HSE03+SOC run on tetragonal Al8Ru2Ni3Rh3 (P4mm) (remark: doubtful: it includes the strain energy of another functional's geometry) finished: E − E(P4/mmm order, 50% unlike pairs) = -7.176 meV per atom